amorphous InGaZnO4 of low density (5.24 g/cm³), O atom (bonded to 2 Ga and 1 Zn; 2.51 Å from the defect) at interstitial H (charge -1; as a hydroxyl; nearest metals Ga at 2.5 Å, Ga at 2.7 Å, In at 2.7 Å, Ga at 3.3 Å and Zn at 3.3 Å) by DFT-r2SCAN (remark: not checked against measurements; a learned potential made the glass; metals trap two of the electrons, and in HSE06 such forms are almost never as stable as charge +1; includes a lasting rearrangement of the glass; without the cell's charged background, about 0.2 eV higher per unit of positive charge; with the core hole its sign may differ) → O 1s XPS binding energy shift (initial-state approximation) referenced to the mean of all O sites in the defect-free film -0.27 eV, change in the atom's initial-state O 1s binding energy on introducing the defect -0.52 eV